Simulation summary

[r²SCAN+D3(BJ)-ATM] InGa6AlP8 (P1), neutral Al-on-Ga antisite (site 5 of 6), 32-atom cell, from the pure elements: ΔEf = -0.11 eV
[LDA] Y4CS3 (I4/mmm), (100) surface, 13.4 Å film: electron work function = 2.86 eV
[HSE06] ScAg8Zn4 (C2/m), neutral Zn_Ag (14-fold site), simulation box of 26 atoms: near-Fermi-level density of states (DOS, window half-width ≈ 0.4 eV) = 0.356 states/eV per atom
[r²SCAN] Pb4SnS2Se3 (Cm), (010) surface, 8.5 Å film: calculated E_gap = 1.28 eV